Computed values

Compound  Symmetry  Method  Result
La3MnO6  Cmc21  r2SCAN+U  m(Mn) 3.17 μB
Sn2RuLa4  #12  DFT-r2SCAN  La 5d partial density of states at the Fermi level per eV per La atom 0.75; La 4f partial density of states at the Fermi level per eV per La atom 0.063; Ru 4d partial density of states at the Fermi level per eV per Ru atom 0.24; Sn 5s partial density of states at the Fermi level per eV per Sn atom 0.023; Sn 5p partial density of states at the Fermi level per eV per Sn atom 0.20
CuBiCaS3  #11  DFT-r2SCAN  energy offset between the first and second valence bands 0.16 eV
C10H8CuN10  #14  r2SCAN+rVV10  E above hull 262 meV atom⁻¹; energy of cohesion 5.00 eV/atom; calculated density 1.74 g/cm^3